* CdNi$_{2}$Al (P4/mmm): TM (remark: doubtful: it includes the strain energy of another functional's geometry) formation energy per atom -0.3 eV atom⁻¹
* Au$_{2}$Sn$_{3}$ (P6$_{3}$/mmc): WC (remark: doubtful: it includes the strain energy of another functional's geometry) formation energy per atom -0.1 eV atom⁻¹
* PbSi7C2 (Imm2): rMS-RPBEl formation energy per atom 0.4 eV atom⁻¹
* InBPSb (P222$_{1}$): PET-MAD-S 1.6 (machine-learned potential) (remark: doubtful: it relaxed to a cell whose proportions differ from the given one's by over 8%) formation energy per atom 0.2 eV atom⁻¹
* tantalum monoarsenide (Cmcm): mBEEF (remark: doubtful: it includes the strain energy of another functional's geometry) formation energy per atom -0.5 eV atom⁻¹
* Ca$_{2}$LaIn$_{9}$ (I4/mmm), 67% unlike-species pairs, I4/mmm ordering: GGA-PBEsol formation energy per atom -0.4 eV atom⁻¹
* Sc4SSe5 (C2/m): GGA-PBEsol formation energy per atom -1.7 eV atom⁻¹
* TaFe$_{2}$Al (P4/mmm): HSE formation energy per atom 0.1 eV atom⁻¹
* Sr$_{2}$ScAuO$_{6}$ (Fm$\bar{3}$m): SCAN formation energy per atom -2.4 eV atom⁻¹
* TlGa$_{2}$ (I4/mmm): WC formation energy per atom 0.1 eV atom⁻¹
* HfTiMn$_{3}$Ge$_{4}$ (Fmm2): r²SCAN (remark: doubtful: it includes the strain energy of another functional's geometry) formation energy per atom -0.3 eV atom⁻¹
* Cd$_{2}$GeSe$_{4}$ (I$\bar{4}$2m): vdW-DF-cx (remark: doubtful: it includes the strain energy of another functional's geometry) formation energy per atom -0.4 eV atom⁻¹
* IrSnTe$_{4}$ (P2/m): HSE (remark: doubtful: it includes the strain energy of another functional's geometry) formation energy per atom -0.3 eV atom⁻¹
* Y2ScGaN4 (I-4m2): PET-MAD-S 1.6 (machine-learned potential) formation energy per atom -1.5 eV atom⁻¹
* Na$_{4}$GaCl$_{5}$ (C2/m): PET-OMat-S (machine-learned potential) formation energy per atom -1.7 eV atom⁻¹
* W$_{2}$CrS$_{4}$Se$_{2}$ (P3m1): rev-vdW-DF2 formation energy per atom -0.8 eV atom⁻¹
* Mn2FeInN (P4/mmm): RPA@PBEsol (remark: doubtful: it includes the strain energy of another functional's geometry) formation energy per atom -0.1 eV atom⁻¹
* Rb$_{2}$SeCl$_{6}$ (Fm$\bar{3}$m): r²SCAN formation energy per atom -1.3 eV atom⁻¹
* Sc$_{3}$TlC (Pm$\bar{3}$m): optB88-vdW formation energy per atom -0.7 eV atom⁻¹
* Ti$_{9}$Zn$_{3}$CN$_{2}$ (P$\bar{3}$m1): r²SCAN formation energy per atom -0.9 eV atom⁻¹
* SnPbGe2 (Cc): BEEF-vdW (remark: doubtful: it includes the strain energy of another functional's geometry) formation energy per atom 0.2 eV atom⁻¹
* Cd$_{2}$GaBiO$_{6}$ (R3): GGA-PBEsol formation energy per atom -1.2 eV atom⁻¹
* Mg$_{2}$AuCu$_{3}$ (R$\bar{3}$m): r²SCAN formation energy per atom -0.2 eV atom⁻¹
* ZrTaC$_{2}$ (P$\bar{3}$m1): r2SCAN+SOC formation energy per atom -0.9 eV atom⁻¹